{"formula": "GeSi2O6", "sg": "No. 5", "case": "-3% uniaxial deformation along [100], cell otherwise fixed", "xc": "rigid-ion Morse (force field)", "strain-induced change in total energy [meV per atom]": 2.614, "σ (uniaxial, tension positive) [GPa]": -2.001}